Simulation summary

LiCaCd (space group Pnma) was studied in r²SCAN, where its integrated solar absorptance A_sol of an optically flat surface equals 20 %, its negative of the ratio of the real to the imaginary part of the permittivity at 633 nm equals 1.98, its optical reflectivity at a wavelength of 633 nm equals 80 %, its visible light transmission (VLT) at 10 nm film thickness equals 49 %, its ΔR between polarizations at 633 nm equals 6 points and its ratio of the second-largest to the largest principal plasma energy equals 0.90.
cubic Laves phase SrPd2 (space group Fd-3m) was studied in r²SCAN, where its integrated solar absorptance A_sol of an optically flat surface equals 45 %, its negative of the ratio of the real to the imaginary part of the permittivity at 633 nm equals 0.04, its optical reflectivity at a wavelength of 633 nm equals 57 %, its visible light transmission (VLT) at 10 nm film thickness equals 25 %, its ΔR between polarizations at 633 nm equals 0 points and its ratio of the second-largest to the largest principal plasma energy equals 1.
Within r²SCAN, AlCu2Mg (space group No. 194) is found to have an integrated solar absorptance A_sol of an optically flat surface of 30 %, a negative of the ratio of the real to the imaginary part of the permittivity at 250 nm of 1.04, an optical reflectivity at a wavelength of 250 nm of 60 %, a visible light transmission (VLT) at 10 nm film thickness of 18 %, a ΔR between polarizations at 250 nm of 6 points and a ratio of the second-largest to the largest principal plasma energy of 1.
Within r²SCAN, Cd3Mg14Sr2 (space group No. 166) is found to have an integrated solar absorptance A_sol of an optically flat surface of 23 %, a negative of the ratio of the real to the imaginary part of the permittivity at 350 nm of 2.33, an optical reflectivity at a wavelength of 350 nm of 78 %, a visible light transmission (VLT) at 10 nm film thickness of 22 %, a ΔR between polarizations at 350 nm of 2 points and a ratio of the second-largest to the largest principal plasma energy of 1.
GaMgLi (space group No. 62) was studied in r²SCAN, where its integrated solar absorptance A_sol of an optically flat surface equals 34 %, its negative of the ratio of the real to the imaginary part of the permittivity at 350 nm equals 1.40, its optical reflectivity at a wavelength of 350 nm equals 74 %, its visible light transmission (VLT) at 10 nm film thickness equals 11 %, its ΔR between polarizations at 350 nm equals 9 points and its ratio of the second-largest to the largest principal plasma energy equals 0.90.
CaMgAg (space group Pnma) was studied in r²SCAN, where its integrated solar absorptance A_sol of an optically flat surface equals 21 %, its negative of the ratio of the real to the imaginary part of the permittivity at 350 nm equals 1.56, its optical reflectivity at a wavelength of 350 nm equals 64 %, its visible light transmission (VLT) at 10 nm film thickness equals 40 %, its ΔR between polarizations at 350 nm equals 8 points and its ratio of the second-largest to the largest principal plasma energy equals 0.91.
Within r²SCAN, LuGe2 (space group Cmcm) is found to have an integrated solar absorptance A_sol of an optically flat surface of 37 %, a negative of the ratio of the real to the imaginary part of the permittivity at 555 nm of 0.41, an optical reflectivity at a wavelength of 555 nm of 59 %, a visible light transmission (VLT) at 10 nm film thickness of 31 % and a ΔR between polarizations at 555 nm of 15 points.
Within r²SCAN, MgRuGe (space group P4/nmm) is found to have an integrated solar absorptance A_sol of an optically flat surface of 49 %, a negative of the ratio of the real to the imaginary part of the permittivity at 633 nm of 0.01, an optical reflectivity at a wavelength of 633 nm of 57 %, a visible light transmission (VLT) at 10 nm film thickness of 27 %, a ΔR between polarizations at 633 nm of 11 points and a ratio of the second-largest to the largest principal plasma energy of 1.
Al2Pt2Ca (space group No. 139) was studied in r²SCAN, where its integrated solar absorptance A_sol of an optically flat surface equals 28 %, its negative of the ratio of the real to the imaginary part of the permittivity at 633 nm equals 1.19, its optical reflectivity at a wavelength of 633 nm equals 75 % and its visible light transmission (VLT) at 10 nm film thickness equals 36 %.
ThSiI (space group No. 164) was studied in r²SCAN+rVV10, where its integrated solar absorptance A_sol of an optically flat surface equals 53 %, its negative of the ratio of the real to the imaginary part of the permittivity at 633 nm equals 0.00 and its optical reflectivity at a wavelength of 633 nm equals 37 %.
Within r²SCAN, Pd2LuCa (space group No. 123) is found to have an integrated solar absorptance A_sol of an optically flat surface of 33 %, a negative of the ratio of the real to the imaginary part of the permittivity at 633 nm of 1.45, an optical reflectivity at a wavelength of 633 nm of 73 %, a visible light transmission (VLT) at 10 nm film thickness of 52 %, a ΔR between polarizations at 633 nm of 5 points and an imaginary part of the interband dielectric function averaged over 800–2500 nm of 23.6.
LiMg2Pt (space group Fm-3m) was studied in r²SCAN, where its integrated solar absorptance A_sol of an optically flat surface equals 24 %, its negative of the ratio of the real to the imaginary part of the permittivity at 633 nm equals 1.90, its optical reflectivity at a wavelength of 633 nm equals 79 %, its visible light transmission (VLT) at 10 nm film thickness equals 42 %, its ΔR between polarizations at 633 nm equals 0 points and its imaginary part of the interband dielectric function averaged over 800–2500 nm equals 27.8.
RhScP (space group No. 62) was studied in r²SCAN+rVV10, where its integrated solar absorptance A_sol of an optically flat surface equals 52 %, its negative of the ratio of the real to the imaginary part of the permittivity at 633 nm equals 0.00 and its optical reflectivity at a wavelength of 633 nm equals 48 %.
Within r²SCAN, Pb2MgCa (space group No. 123) is found to have an integrated solar absorptance A_sol of an optically flat surface of 23 %, a negative of the ratio of the real to the imaginary part of the permittivity at 633 nm of 1.46, an optical reflectivity at a wavelength of 633 nm of 77 %, a visible light transmission (VLT) at 10 nm film thickness of 38 % and a ΔR between polarizations at 633 nm of 19 points.
Within r²SCAN, PtMgSi (space group No. 62) is found to have an integrated solar absorptance A_sol of an optically flat surface of 30 %, a negative of the ratio of the real to the imaginary part of the permittivity at 633 nm of 1.28, an optical reflectivity at a wavelength of 633 nm of 74 % and a visible light transmission (VLT) at 10 nm film thickness of 40 %.
PdTe5 (space group P4/mmm) (wavelength: 532, thickness: 10) was studied in GGA-PBEsol, where its integrated solar absorptance A_sol of an optically flat surface equals 14 %, its luminous transmittance T_lum at a film thickness of 10 nm equals 29 % and its spectral width of the hyperbolic region equals 0.00 eV.
Within r²SCAN, MoSi2-type AlAu2 is found to have an integrated solar absorptance A_sol of an optically flat surface of 32 %, a negative of the ratio of the real to the imaginary part of the permittivity at 633 nm of 0.36, an optical reflectivity at a wavelength of 633 nm of 66 % and a visible light transmission (VLT) at 10 nm film thickness of 23 %.
Hg3Ca (space group No. 221) was studied in r²SCAN, where its integrated solar absorptance A_sol of an optically flat surface equals 23 %, its negative of the ratio of the real to the imaginary part of the permittivity at 532 nm equals 1.07, its optical reflectivity at a wavelength of 532 nm equals 72 %, its visible light transmission (VLT) at 10 nm film thickness equals 27 % and its ΔR between polarizations at 532 nm equals 0 points.
Within r²SCAN, Al2Pt2Ba (space group No. 139) is found to have an integrated solar absorptance A_sol of an optically flat surface of 33 %, a negative of the ratio of the real to the imaginary part of the permittivity at 633 nm of 1.03, an optical reflectivity at a wavelength of 633 nm of 73 %, a visible light transmission (VLT) at 10 nm film thickness of 33 %, a ΔR between polarizations at 633 nm of 10 points and an imaginary part of the interband dielectric function averaged over 800–2500 nm of 33.8.
Within r²SCAN, SnNiLi2 (space group No. 216) is found to have an integrated solar absorptance A_sol of an optically flat surface of 33 %, a negative of the ratio of the real to the imaginary part of the permittivity at 633 nm of 1.04, an optical reflectivity at a wavelength of 633 nm of 63 %, a visible light transmission (VLT) at 10 nm film thickness of 51 %, a ΔR between polarizations at 633 nm of 0 points and an imaginary part of the interband dielectric function averaged over 800–2500 nm of 11.5.
Within r²SCAN, Rh3ScSi7 (space group No. 167) is found to have an integrated solar absorptance A_sol of an optically flat surface of 50 %, a negative of the ratio of the real to the imaginary part of the permittivity at 350 nm of 0.00, an optical reflectivity at a wavelength of 350 nm of 49 %, a visible light transmission (VLT) at 10 nm film thickness of 20 %, a ΔR between polarizations at 350 nm of 5 points and a ratio of the second-largest to the largest principal plasma energy of 1.
Within r²SCAN, ScIrSn4 (space group P4/nbm) is found to have an integrated solar absorptance A_sol of an optically flat surface of 45 %, a negative of the ratio of the real to the imaginary part of the permittivity at 633 nm of 0.00, an optical reflectivity at a wavelength of 633 nm of 50 %, a visible light transmission (VLT) at 10 nm film thickness of 22 %, a ΔR between polarizations at 633 nm of 8 points and an imaginary part of the interband dielectric function averaged over 800–2500 nm of 37.6.
Within r²SCAN, Pd4Na3As4 (space group No. 47) is found to have an integrated solar absorptance A_sol of an optically flat surface of 43 %, a negative of the ratio of the real to the imaginary part of the permittivity at 633 nm of 0.48, an optical reflectivity at a wavelength of 633 nm of 53 %, a visible light transmission (VLT) at 10 nm film thickness of 45 %, a ΔR between polarizations at 633 nm of 33 points and a ratio of the second-largest to the largest principal plasma energy of 0.85.
Within r²SCAN, Sn2Cu2Th (space group No. 129) is found to have an integrated solar absorptance A_sol of an optically flat surface of 41 %, a negative of the ratio of the real to the imaginary part of the permittivity at 532 nm of 0.09, an optical reflectivity at a wavelength of 532 nm of 56 % and a visible light transmission (VLT) at 10 nm film thickness of 20 %.
Within r²SCAN, Cd6Mg11Sr2 (space group No. 166) is found to have an integrated solar absorptance A_sol of an optically flat surface of 23 %, a negative of the ratio of the real to the imaginary part of the permittivity at 350 nm of 2.07, an optical reflectivity at a wavelength of 350 nm of 76 %, a visible light transmission (VLT) at 10 nm film thickness of 23 %, a ΔR between polarizations at 350 nm of 2 points and a ratio of the second-largest to the largest principal plasma energy of 0.98.
Within r²SCAN+rVV10, InCaLi2 (space group No. 225) is found to have an integrated solar absorptance A_sol of an optically flat surface of 51 %, a negative of the ratio of the real to the imaginary part of the permittivity at 555 nm of 0.00, an optical reflectivity at a wavelength of 555 nm of 45 %, a visible light transmission (VLT) at 10 nm film thickness of 31 %, a ΔR between polarizations at 555 nm of 0 points and a ratio of the second-largest to the largest principal plasma energy of 1.
GaPdSc (space group No. 62) was studied in r²SCAN, where its integrated solar absorptance A_sol of an optically flat surface equals 42 %, its negative of the ratio of the real to the imaginary part of the permittivity at 633 nm equals 0.22, its optical reflectivity at a wavelength of 633 nm equals 52 % and its luminous transmittance T_lum at a film thickness of 10 nm equals 34 %.
Within r²SCAN+rVV10, ordered CuTe0.6Se0.4 (space group No. 59) is found to have an integrated solar absorptance A_sol of an optically flat surface of 55 %, a negative of the ratio of the real to the imaginary part of the permittivity at 633 nm of 0.12, an optical reflectivity at a wavelength of 633 nm of 39 %, a visible light transmission (VLT) at 10 nm film thickness of 66 %, a ΔR between polarizations at 633 nm of 49 points and a ratio of the second-largest to the largest principal plasma energy of 0.89.
Li3Sn (space group R-3m) was studied in r²SCAN, where its integrated solar absorptance A_sol of an optically flat surface equals 51 %, its negative of the ratio of the real to the imaginary part of the permittivity at 800 nm equals 0.00, its optical reflectivity at a wavelength of 800 nm equals 26 %, its visible light transmission (VLT) at 10 nm film thickness equals 40 %, its ΔR between polarizations at 800 nm equals 22 points and its ratio of the second-largest to the largest principal plasma energy equals 0.79.
CaPtBi (space group Pnma) was studied in r²SCAN+rVV10, where its integrated solar absorptance A_sol of an optically flat surface equals 51 % and its mean absorption cross section per unit volume of a small sphere in water at wavelengths from 400 to 700 nm equals 15.1 μm² per μm³.
Within r²SCAN+rVV10, ZrTi3C2F4 (space group Pm) is found to have an integrated solar absorptance A_sol of an optically flat surface of 46 %, a negative of the ratio of the real to the imaginary part of the permittivity at 633 nm of 0.00 and an optical reflectivity at a wavelength of 633 nm of 49 %.
Within r²SCAN+rVV10, Cd2Ba (space group No. 74) is found to have an integrated solar absorptance A_sol of an optically flat surface of 38 % and a negative of the ratio of the real to the imaginary part of the permittivity at 800 nm of 0.25.